Computed values

We ran PBE0-D3(BJ)//ωB97X-D3(BJ) on the gas-phase dissociative ionization e⁻ + MoCp2(OMe) → MoCp2⁺ + OCH3 + 2 e⁻ (remark: not checked against measurements) and found that its reaction threshold energy from thermochemistry at 0 K is 8.33 eV. When the gas-phase dissociative ionization e⁻ + Si(OH)2(OEt) → Si(OH)(OEt) + OH⁺ + 2 e⁻ is calculated with CCSD(T)//ωB97X-D3(BJ) (remark: not checked against measurements), the reaction threshold energy from thermochemistry at 0 K is 16.30 eV. When dissociative ionization of gaseous WFCl2 into WCl2 + F⁺ + 2 e⁻ by electron impact is calculated with ωB97M-V//ωB97X-D3(BJ) (remark: not checked against measurements; a ground state's spin is unsure), the reaction threshold energy from thermochemistry at 0 K is 23.18 eV. When the gas-phase DEA reaction IrO2H + e⁻ → Ir(O)H + O⁻ is calculated with r2SCAN-D4//ωB97X-D3(BJ) (remark: not checked against measurements), the reaction threshold energy from thermochemistry at 0 K is 4.64 eV.